DFT results

1. Ga3P2As [I-4m2]: GFN1-xTB (tight binding) compression modulus 65 GPa